Simulation summary

Task: estimate the rev-vdW-DF2//r²SCAN+rVV10 result for the etch step (*Ge)SiCl3 + *Ge-Cl → *Ge-*Ge + SiCl4(g) (SiCl4 leaving, with a neighbour's Cl; once the site has reacted with 2 Cl2; Ge in place of three of the site's Si neighbours) on Cl-terminated Si(100)-(2×1), one Cl per dimer atom (1.18 nm² supercell) (remark: r2SCAN+rVV10 missed its lab check on desorption; a better way to the gas may need less; includes the strain of a crowded layer; other bonds change too).
Answer: desorption energy of the volatile product 0.12 eV

Q: What does RPBE//r²SCAN+rVV10 give for the etch step (*O)3Si(CH3) + HF(g) + H2O(g) → (*O)2SiF(CH3) + *OH + H2O(g) (HF breaking the Si-O back bond, with H2O as the proton's relay) on amorphous SiO2 with 4.1 Si-CH3 per nm² (at the Si that starts bonded to O at 1.61, O at 1.64, O at 1.66 and C at 1.84 Å, whose 1.66 Å bond breaks, 1.45 nm² cell) (remark: not checked against measurements; a better way to the gas may need less; may include the release of crowding strain; one patch of a glass that a learned potential made; one site of one small amorphous model)?
A: The desorption energy E_des of the volatile product is 0.25 eV.

Q: What does HSE06-D3(BJ)//r²SCAN+rVV10 give for the reaction O-H* + O-MoO2Cl* → (O)2MoO2* + HCl (later ligand exchange; following O-H* + MoO2Cl2 → O-MoO2Cl* + HCl; the grafted Mo is bonded to two O of the surface) on hydroxylated monoclinic HfO2(-111), with 2.3 terminal OH and 2.3 bridging OH per nm² (1.31 nm² cell) (remark: not checked against measurements; includes a rearrangement after desorption)?
A: The desorption energy of the gas-phase product is -1.15 eV.